rev-vdW-DF2 gives the band of the P-H stretch of PH2 bonded to Si (2 modes per cell) at the reacting site after the step PH3(g) → PH2* + H* (at the two atoms of one dimer (bare Si and bare C)) on clean Si(001)-(2×1) surface (cell area 2.4 nm²) (remark: the product may have lower forms) a mean length of the bonds involved in the stretch of 1.437 Å.
PBEsol predicts that the band of the O-H stretch of hydrogen-bonded OH bonded to Si (the 2nd highest in wavenumber of 3 such; one mode per cell) at the reacting site after the step O-H* + SiMe3(NMe2) → O-SiMe2(NMe2)* + CH4 on amorphous SiO2 with 4.1 OH/nm² (cell area 1.5 nm²) (remark: one small patch, and a learned potential made the glass; the product may have lower forms) has a mean length of the bonds involved in the stretch of 1.011 Å.
rev-vdW-DF2 predicts that the band of the Al-O stretch of OH bonded to Al (mixed with the motion of the slab's own bonds; 8 modes per cell) on AlN(0001) slab with its topmost Al atoms present as 75% Al–OH and 25% Al–H2O (cell area 1.0 nm²) (remark: the slab has an unscreened polarization field) has a mean length of the bonds involved in the stretch of 1.778 Å.
rev-vdW-DF2 predicts that the band of the antisymmetric P-H stretch of PH2 bonded to Ge (one mode per cell) at the reacting site after the step PH3(g) → PH2* + H* (at two bonded surface atoms (bare Ge and bare Ge)) on Ge(110) covered with hydrogen except at the reacting site (cell area 1.4 nm²) (remark: the product may have lower forms) has a mean length of the bonds involved in the stretch of 1.431 Å.
rev-vdW-DF2 gives the band of the symmetric Si-Cl stretch of Cl bonded to Si (mixed with the Si-Si stretch of SiH bonded to two Cl and Si; one mode per cell) at the reacting site after the step SiH2Cl2(g) → SiHCl2* + H* (at the two atoms of one dimer (bare Si and bare Si)) on clean Si0.25Ge0.75(001)-2×1 (2.5 nm² cell) (remark: the product may have lower forms) a mean length of the bonds involved in the stretch of 2.076 Å.
PBEsol predicts that the band of the Al-Cl stretch of Cl bonded to Al and Mo (mixed with the motion of the slab's own bonds; 3 modes per cell) at the reacting site after the step MoOCl4 → MoOCl3* + Cl* on uncovered (111) face of aluminum (cell area 1.1 nm²) (remark: the product may have lower forms) has a mean length of the bonds involved in the stretch of 2.326 Å.
rev-vdW-DF2 gives the band of the antisymmetric N-H stretch of hydrogen-bonded NH2 bonded to Si (the lower in wavenumber of 2 such; 3 modes per cell) at the reacting site after the step N-MoF5* + NH3 → N-MoF4(NH2)* + HF (earlier: MoF6 binds at N-H and loses F as HF; one surface proton had also moved) on β-Si3N4(0001) with 6.0 NH2/nm² and 6.0 NH/nm² (cell area 1.5 nm²) (remark: the product may have lower forms) a mean length of the bonds involved in the stretch of 1.022 Å.
r²SCAN+rVV10 predicts that the band of the symmetric N-C stretch of CH3 bonded to N (mixed with the rock of CH3 bonded to N; 4 modes per cell) at the reacting site after the step Hf(NMe2)4 → Hf(NMe2)3* + NMe2* on uncovered (0001) face of ruthenium (cell area 1.0 nm²) (remark: the product may have lower forms) has a mean length of the bonds involved in the stretch of 1.459 Å, an interatomic force constant along the bond axis, from the Cartesian Hessian of 18.7 eV/Å² and a contrib. of named motion to band of 57 %.
PBEsol gives the band of the C-H stretch of CH bonded to three Si (one mode per cell) at the reacting site after the step SiH4(g) → SiH3* + H* (at an atom of a step's edge and the lower terrace's nearest (bare Si and bare C); with very narrow terraces) on otherwise H-covered 4H-SiC(000-1) with bilayer steps (2.6 nm² cell) (remark: the product may have lower forms) a mean length of the bonds involved in the stretch of 1.111 Å.
r²SCAN+rVV10 predicts that the band of the O-H stretch of hydrogen-bonded OH bonded to two Al (one mode per cell) at the reacting site after the step O-H* + SiCl4 → O-SiCl3* + HCl on hydroxylated α-Al2O3(0001), with 15.3 bridging OH per nm² (1.4 nm² cell) (remark: the product may have lower forms) has a mean length of the bonds involved in the stretch of 0.960 Å, an interatomic force constant along the bond axis, from the Cartesian Hessian of 48.4 eV/Å² and a d(H···Cl) of 2.17 Å.
PBEsol predicts that the band of the antisymmetric N-H stretch of NH2 bonded to two Mo (one mode per cell) at the reacting site after the step NH3 → NH2* + H* (NH3 dissociates at a bond to H) on uncovered (110) face of molybdenum (cell area 1.1 nm²) (remark: the product may have lower forms) has a mean length of the bonds involved in the stretch of 1.027 Å.
PBEsol gives the band of the O-H stretch of OH bonded to three Zn (one mode per cell) at the reacting site after the step O-H* + MoO2Cl2 → O-MoO2Cl* + HCl on hydroxylated wurtzite ZnO(0001) (5.6 bridging OH/nm²) (cell area 1.1 nm²) (remark: the slab has an unscreened polarization field; the product may have lower forms) a mean length of the bonds involved in the stretch of 0.974 Å.